| Formula | Theory | Remark | Zr-I distance in the transition state (breaking bond) [Å] | Al-I distance in the transition state (forming bond) [Å] | Magnitude of the transition state's imaginary frequency (rigid slab) [cm-1] | Net Bader charge on the adsorbate in the transition state [e] |
|---|---|---|---|---|---|---|
| the reaction Al(C2H5)2* + ZrI4* → Al(C2H5)2I* + ZrI3* on Al-terminated D023-ZrAl3(110) | rev-vdW-DF2 | a reactant or product has no intact minimum | 4.61 | 3.12 | 22 | -1.58 |